DFT results

According to GW (G₀W₀@PBE), trigonal Sc2AlN3 [P-3m1] (keeping the Sc2GaN3 lattice) has a calculated smallest direct gap of 2.955 eV.